With PBEsol, we obtain for a single Ru adatom on W(110) with Bi in a quarter of its top layer (remark: not checked against measurements; the adatom is metastable, as it's lower once it enters or rearranges the surface; it may sink or react before it hops; probably depends on the cell's size; the added element's arrangement is assumed) an E_d (hopping, easiest direction) of 1.364 eV and an exchange diffusion barrier with a surface atom of 0.153 eV.